DFT results

At the r2SCAN meta-GGA level, a neutral Ga vacancy in Sc2GaTe in P63/mmc shows a change of the net moment by a vacancy of 0.00 μB.
At the r2SCAN+U level, the neutral Va_V defect in MgO9V4 in P4/n shows a change of the net moment by a vacancy of 3 μB.
According to r2SCAN+rVV10, a neutral S vacancy in CuHg2InS4 in Pmn21 has a change of the net moment by a vacancy of 0.00 μB.
At the r2SCAN+U level, the neutral Vac_O defect in NiO8P2SrZn in P-1 shows a change of the net moment by a vacancy of 0.00 μB.
At the r2SCAN meta-GGA level, the neutral Vac_Cu defect in Cu4S4Zr in I-42m shows a change of the net moment by a vacancy of 0.00 μB.
At the r2SCAN meta-GGA level, a neutral N vacancy in ScHf5N4 in C2/m shows a change of the net moment by a vacancy of 0.00 μB.
At the r2SCAN+rVV10 level, the neutral Vac_Zn defect in Be3Te4Zn in P-43m shows a change of the net moment by a vacancy of 0.00 μB.
At the r2SCAN+U level, a neutral O vacancy in Ni2Mn3O8 in C2/m shows a change of the net moment by a vacancy of 2 μB.
At the r2SCAN meta-GGA level, the neutral Vac_Hf defect in Hf4NiRh in F-43m shows a change of the net moment by a vacancy of 0.00 μB.
According to r2SCAN meta-GGA, the neutral Vac_O defect in sinoite (N2OSi2) has a change of the net moment by a vacancy of 0.00 μB.
At the r2SCAN+U level, a neutral O vacancy in NiTiTeO6 in P-31c shows a change of the net moment by a vacancy of 0.00 μB.
At the r2SCAN meta-GGA level, the neutral Vac_O defect in alpha-quartz-type AsGaO4 shows a change of the net moment by a vacancy of 0.00 μB.